{"formula": "C19H13N5O2", "sg": "Cc", "xc": "r2SCAN+rVV10", "cell volume per atom [Å³ per atom]": 10.2}
{"formula": "Rb5SI2Br", "sg": "Cmcm", "xc": "r2SCAN+rVV10", "cell volume per atom [Å³ per atom]": 43.1}
{"formula": "Rb3Ce2MgS6", "sg": "C2/m", "xc": "r2SCAN+rVV10", "cell volume per atom [Å³ per atom]": 27.3}
{"formula": "GaTa3", "sg": "I-4", "xc": "DFT-r2SCAN", "cell volume per atom [Å³ per atom]": 17.4}
{"formula": "InAg2Mg", "sg": "P63/mmc", "xc": "DFT-r2SCAN", "cell volume per atom [Å³ per atom]": 20.1}
{"formula": "C7H5NO5Pb", "sg": "P21/c", "xc": "r2SCAN+rVV10", "cell volume per atom [Å³ per atom]": 10.2}
{"formula": "ZnCo2Ca", "sg": "R3m", "xc": "DFT-r2SCAN", "cell volume per atom [Å³ per atom]": 18.0}
{"formula": "InBa2SbO", "sg": "P21/m", "xc": "r2SCAN+rVV10", "cell volume per atom [Å³ per atom]": 31.9}